DFT results

formula & system & functional & remark & lower bound on log10 of the ratio of uptake rates, Ru(0001) to SiOCH, at 250 °C & lower bound on log10 of the ratio of uptake rates, Ru(0001) to SiOCH, at 350 °C & orders of magnitude by which uptake on Ru(0001) is faster than on SiOCH at 250 °C, upper limit & orders of magnitude by which uptake on Ru(0001) is faster than on SiOCH at 350 °C, upper limit \\
\hline
bare Ru(0001) versus methylated amorphous SiO2 (a model of SiOCH), with 2.8 Si-CH3 and 1.4 OH per nm² & initial uptake of tricarbonyl(trimethylenemethane)ruthenium after the inhibitor benzaldehyde (100 Pa; a layer with a one-molecule gap in each cell wherever it stays), precursor at 10 Pa & transition-state theory on rev-vdW-DF2//r²SCAN+rVV10 (no better than guessing on published processes) & this method missed its lab check on sticking probabilities; first steps on ideal surfaces, not a film's selectivity; one patch of a glass that a learned potential made; the limits are for a further step that takes 1 s or no time; the slab may have a lower form; this approach missed its lab check on selectivity; uptake on Ru(0001) may be too high; uptake on SiOCH is rough & 5.4 & 4.4 & 7.8 & 8.6 \\